According to DFT (r2SCAN), monoclinic Cu2MgSiSe3S (space group Cm) has a strongest infrared line of 462 cm-1, a strongest infrared line's intensity of 517 km/mol, a total infrared intensity of 2058 km/mol and a highest polar longitudinal frequency of 487 cm-1.